[DFT-r2SCAN] a-In-Zn-O (cation ratio In:Zn = 1:2), O atom (bonded to 2 In and 2 Zn; 2.86 Å from the defect) at an O vacancy holding one H (charge -1; as H on metal; the missing O was bonded to 3 In and 1 Zn; nearest metals In at 2.2 Å, In at 2.2 Å, Zn at 2.3 Å, In at 2.3 Å and In at 3.1 Å) (remark: not checked against measurements; a learned potential made the glass; it may ionize in a larger cell; metals trap two of the electrons, and in HSE06 such forms are almost never as stable as charge +1; without the cell's charged background, about 0.2 eV higher per unit of positive charge; with the core hole its sign may differ): initial-state O 1s core-level shift (CLS) from the mean O binding energy in the defect-free film = -0.04 eV, initial-state O 1s core-level shift (CLS) from the same atom's binding energy in the pristine structure = -0.12 eV
[DFT-r2SCAN] amorphous InGaZnO4 generated with a cooling rate of 3 K/ps, O atom (bonded to 2 In and 2 Ga; 3.34 Å from the defect) at an O vacancy (charge 0; the missing O was bonded to 1 In, 1 Ga and 1 Zn; nearest metals Ga at 1.6 Å, Zn at 1.6 Å, In at 1.9 Å, Ga at 3.5 Å and Ga at 3.6 Å) (remark: such values missed their lab check; a learned potential made the glass): NQCC C_Q for ¹⁷O = 2.23 MHz, electric field gradient asymmetry parameter = 0.63
[rev-vdW-DF2] N2H4* dissociation to NH2NH* and H* on Ir(211) with 1.6 preadsorbed methylcyclopentadienyl groups per nm², 1.82 nm² cell (remark: this method missed its lab check on clean surfaces' barriers): activation energy from the adsorbed reactant = 0.56 eV, reverse E_a relative to isolated adsorbed products = 1.23 eV
[optB88-vdW on rev-vdW-DF2 geometries] unmodified HfO2(001) in the monoclinic phase, ordered monolayer of the sulfonic acid C6H6O3S (R-SO3H → RSO3* + H*, R = phenyl, H* on a surface anion), 3.79 molecules per nm², 2 per cell (remark: not checked against measurements; the surface may rebuild to a lower form): reaction energy per molecule relative to the uncoated surface and gas-phase molecules (negative = favorable) = -3.19 eV
[transition-state theory with Eckart tunneling on ωB97M-V//ωB97X-D3(BJ)] gas-phase abstraction reaction of TiF4 with GeH3 to give TiF3 and GeH3F (remark: not checked against measurements): log10 of the high-pressure-limit rate constant (cm³ molecule⁻¹ s⁻¹) at 100 °C = -18.8, log10 of the high-pressure-limit rate constant (cm³ molecule⁻¹ s⁻¹) at 200 °C = -17.6, log10 of the high-pressure-limit rate constant (cm³ molecule⁻¹ s⁻¹) at 300 °C = -16.7, log10 of the high-pressure-limit rate constant (cm³ molecule⁻¹ s⁻¹) at 400 °C = -16.0
[harmonic transition-state theory on optB88-vdW//rev-vdW-DF2] formation of SiH2Cl* and Cl* from SiH2Cl2* on the Co/Si-terminated CoSi(100) slab with CH2CHCH2 preadsorbed at a surface density of 3.4 nm⁻², 1.17 nm² cell (remark: the same calculation in rev-vdW-DF2 missed its lab check on clean surfaces' barriers; the layer rearranges into a higher form than its reference, and a lower one may exist; the saddle has no imaginary mode on a rigid slab): base-10 logarithm of the per-site reverse rate constant in s⁻¹ at 300 °C and unit coverages = 4.9
[a mean-field microkinetic model on r2SCAN+rVV10//rev-vdW-DF2 (worse than guessing on published processes)] thermal atomic layer deposition of Ti5Si3 from Ti(C6H6)2 followed by Si2H6 on the mixed Si/Ti-terminated Ti5Si3(0001) surface, doses: 10 Pa for 2 s then 100 Pa for 10 s, with 5 s purges (remark: this model missed its lab check; growth from the precursor alone may be false; the model has no sink for the precursor's carbon, so any that stays limits growth; no growth of Ti5Si3, with solid TiH2 favoured; that may be false, as this functional puts deposition too far uphill; the lack of growth may be false, as a ligand can't leave in the model): net number of Si atoms deposited per unit area per cycle at 100 °C = 0.00 atoms/nm², net number of Ti atoms deposited per unit area per cycle at 100 °C = 0.00 atoms/nm²
[rev-vdW-DF2] CH3N(CH3)CH2CH2NCH3 adsorbed on the (100) facet of NiAl with Al as the terminating layer: shortest N–Al bond length between adsorbate and surface = 2.07 Å, maximum C–N bond distance in the adsorbate = 1.50 Å, C-C bond length of the adsorbed species = 1.53 Å
[DFT-PBEsol] non-polar orthorhombic (Pbcn) HfO2 with Y on 6.25% of the cation sites and Nb on 6.25% of the cation sites, clamped to the polar phase's (001) plane at -2% biaxial strain, in its own lowest orientation, one quasi-random Hf28Y2Nb2O64 cell (remark: not checked against measurements): energy relative to the polar o-phase (Pca2_1) film = 26.3 meV per formula unit
[optB88-vdW//rev-vdW-DF2] reaction TiCpCl3* + Si* → TiCpCl2* + SiCl* on Si-terminated C54-TiSi2(111) precovered with 8.8 Si per nm², 1.82 nm² cell (remark: the same calculation in rev-vdW-DF2 missed its lab check on clean surfaces' barriers; the saddle has no imaginary mode on a rigid slab; the surface itself rearranges; the search may have missed a lower arrangement of the layer): E_act vs. separately adsorbed reactants = 1.22 eV
[r2SCAN + T-matrix and Boltzmann transport] α-Al2O3 (R-3c, no. 167), Al-site Bi, charge +2, no free-carrier scattering, 1e20 defects/cm³ (remark: this method missed its lab check on dopants that give free carriers; the defect's scattering is probably a little low; may not be converged in the phonon mesh): lattice thermal conductivity perpendicular to the c axis at 300 K = 24.5 W/m-K, κ_ph(300 K) along c = 25.4 W/m-K
[collision-limit rate theory on PBE0-D3(BJ)//ωB97X-D3(BJ)] gas-phase protolysis Cu(iPr-amd) + H2O2 → Cu(OOH) + HiPr-amd, HiPr-amd: N,N'-diisopropylacetamidine, iPr-amd: N,N'-diisopropylacetamidinate (remark: the same calculation in ωB97M-V missed its lab check on rates; no saddle was found, and the real rate may be far lower; the pair may be trapped as a complex): common logarithm of an upper bound on the second-order rate coefficient in cm³ molecule⁻¹ s⁻¹ at 100 °C in the infinite-pressure limit = -14.5, common logarithm of an upper bound on the second-order rate coefficient in cm³ molecule⁻¹ s⁻¹ at 200 °C in the infinite-pressure limit = -13.1, common logarithm of an upper bound on the second-order rate coefficient in cm³ molecule⁻¹ s⁻¹ at 300 °C in the infinite-pressure limit = -12.1, common logarithm of an upper bound on the second-order rate coefficient in cm³ molecule⁻¹ s⁻¹ at 400 °C in the infinite-pressure limit = -11.4
[HSE06 on r2SCAN geometries] a-In-Zn-O (cation ratio In:Zn = 1:5), H on metal at an O vacancy holding one H (charge +1) (remark: such values missed their lab check, which had only other elements; a learned potential made the glass; some sites include a lasting rearrangement of the glass): site-averaged ²H NMR quadrupolar coupling magnitude C_Q (19 sites) = 0.050 MHz, ²H quadrupole coupling e²qQ/h (C_Q), smallest magnitude among 19 sites = 0.029 MHz, maximum magnitude of the ²H quadrupolar coupling constant C_Q over 19 sites = 0.067 MHz, site-to-site variation in the absolute ²H quadrupole coupling constant C_Q (1σ, 19 sites) = 0.011 MHz, mean magnitude of the nuclear quadrupole coupling constant C_Q of ²H over the 7 sites bonded to 1 In and 1 Zn = 0.049 MHz, ⟨abs(C_Q)⟩ of ²H over 7 sites bonded to 2 Zn = 0.056 MHz
[CCSD(T) with measured sublimation enthalpies] reaction Ru(EtCp)(dmpd)(g) + 25 H2O(g) → Ru(s) + 11 CO2(g) + 3 CO(g) + 35 H2(g), dmpd: 2,4-dimethylpentadienyl: reaction enthalpy at 298 K = 13.73 eV
[DFT-HSE06] N on Si's site with added H near the interface of pseudomorphic Si0.75Ge0.25 on Si(001), 3.1 Å into the Si0.75Ge0.25 from interface 1 (remark: one site in one model; shallow levels aren't counted): stable charge state across the Si0.75Ge0.25 band gap = 0.00 e
[DFT-PBEsol] SiO2(101) (α-cristobalite, 4.9 single silanols/nm²), band of the skeletal bend at Al bonded to C and three O (mixed with the rock of CH3 bonded to C; one mode per cell) at the reacting site after the step O-SiMe3* + [AlMe2(OiPr)]2 → O-Al2Me3(OiPr)2* + SiMe4 (earlier: SiMe3(NMe2) binds at O-H and loses NMe2 as HNMe2), 1.6 nm² cell (remark: not checked against measurements; the product may have lower forms; less sure, as it couples to atoms that were held; rough, from few k-points): in-plane infrared intensity I_x + I_y per cell = 19 km/mol